Calculated properties

Crystal; Symmetry; Case; Functional; Remark; Result
Na2LiGa3S3Se3; P31m; -; DFT (PBEsol); -; computed band gap 0.90 eV
AlB4P5; Cm; neutral phosphorus vacancy (site 4 of 5), 30-site supercell, all Δμ = 0 relative to the elemental phases; DFT (PBE); -; defect formation energy 4.98 eV
Al4Zr2C5; R-3m; aluminum-site cadmium (site 2 of 2), doped with 25% cadmium; WC; -; density of states within about 0.4 eV of the Fermi level 0.332 states/eV per atom
Hf3As2S3; P-62m; neutral arsenic on the sulfur site, supercell of 24 atoms; DFT (PBE); -; density of states within about 0.4 eV of the Fermi level 0.232 states/eV per atom
alpha-cadmium sulfate; Pmn21; (100) surface, 13.2 Å slab; DFT (PBEsol); -; electron affinity 4.95 eV
CdCuGe; Ima2; (010) surface, 12.7 Å film; DFT (PBE); doubtful: it includes the strain energy of another functional's geometry; surface energy 0.42 J/m²
SbSe3; P4/mmm; (100) surface, 8.7 Å film; r2SCAN meta-GGA; -; computed band gap 0.00 eV
L12 FePd3; -; iron-site manganese, doped with 12.5% manganese; DFT (PBE); -; "density of states within about 0.4 eV of the Fermi level 0.971 states/eV per atom; spin polarisation near the Fermi level -41.83 %; net spin moment of the cell 33.96 μB; largest spin moment on one atom 3.891 μB"
silica (SiO2); -; thin film exposing the (0001) face, around 7 angstroms thick, outermost oxygen swapped out for selenium; HSE06@PBE; -; computed smallest direct gap 3.446 eV
BeZnO2; P3m1; zinc-site aluminum, 1 out of 9; DFT (PBE); -; "lattice constant a 2.970 Å; lattice constant c 5.020 Å; mean distance from the doped site to its 4 nearest neighbours 1.786 Å; change in volume per atom 0.075 %"
Pb5Se4Te; R-3m; -; PET-OMat-S (machine-learned potential); -; volume 31.1 Å³ per atom
diaspore (HAlO2); -; (010) surface, 5.7 Å slab; r2SCAN meta-GGA; -; ionization potential 7.53 eV
AgIn; -; (100) film, about 7 Å thick (on the ordered crystal's own axes), with Bi for the outermost In; WC; doubtful; density of states within about 0.2 eV of the Fermi level 0.391 states/eV per atom
InW; Pm-3m; -; PET-MAD-S 1.6 (machine-learned potential); -; volume 18.0 Å³ per atom
RbLi2H3; P-3m1; -; DFT (PBE); -; "lattice constant a 3.333 Å; lattice constant c 8.412 Å; density 2.100 g/cm³; mean distance to the nearest neighbour 2.313 Å; shortest distance between two atoms 2.222 Å"
CuO; P42/mmc; (101) surface, 10.3 Å film; WC; doubtful: it includes the strain energy of another functional's geometry; surface energy 0.78 J/m²